Computed values

Calculations on Ag1 Ca1 Sn1 (P-6m2) with r2SCAN yield a unscreened plasma energy of free electrons of 3.15 eV, a least unscreened plasma energy over polarisations of 2.21 eV, a lowest plasmon of 12.08 eV, a sunlight absorbed by an opaque piece of 48 %, a daylight through a 10 nm film of 20 % and a width of hyperbolic range of 0.00 eV.

Calculations on BaScSb (I4/mmm) with r²SCAN+rVV10 yield a states at the Fermi level of 0.64 per eV per atom.

With r²SCAN+U, we obtain for Cd2 Cu1 O8 P2 (P-1) a formation energy of -2.03 eV/atom.

With r2SCAN, we obtain for Ag1 F6 Na1 Rh1 (P42nm) a field gradient Vzz (Rh) of -10.7 ×10²¹ V/m² and a field gradient's asymmetry (Rh) of 0.85.

Calculations on Ca6 Ni5 O15 (P21) with r²SCAN+U yield a bulk modulus of 116 GPa.

Calculations on PdPtAuSn (I-4m2) with r2SCAN yield an electrons per atom (filled shells, Sn 5s) of 1.4, a band centre from the Fermi level (filled shells, Sn 5s) of -8.48 eV, an electrons per atom (filled shells, Sn 5p) of 2.7 and a band centre from the Fermi level (filled shells, Sn 5p) of -4.68 eV.

With r²SCAN+U, we obtain for manganese chromate (P21/c) a nearest neighbours (Cr–O) of 1.62 Å and a nearest neighbours (Mn–O) of 2.09 Å.

With HSE06, we obtain for Ag3 F7 Tl1 (Cm) a calculated band gap of 0.45 eV.